Computed values

Cs₂PuI₂Br₄ [C2/m, monoclinic]; r2SCAN+U; net magnetic moment μ 0.00 Bohr magnetons per atom
Co8RuS8 [Fm-3m]; r²SCAN; net magnetic moment μ 0.00 Bohr magnetons per atom